DFT results

compound & system & theory & remark & result \\
\hline
Ruddlesden-Popper Sr5Ti4O13 with 1 La for Sr and 1 Na for Sr in 2 formula units & lowest arrangement found, stress-free, space group C2 & DFT-LDA & not checked against measurements; its symmetry isn't settled & computed band gap 1.7 eV \\
polar Pca2₁ phase of HfO₂ with 6.25 cat.% La and compensating vacancies on 1.56% of O sites & ε = -2% (biaxial), (001) film, Hf₃₀La₂O₆₃ SQS supercell, uniform P reversal, oxygen moving across the cation planes via a Pbcm structure & HSE06 on r²SCAN+rVV10 geometries & - & computed band gap (at the transition state) 5.0 eV \\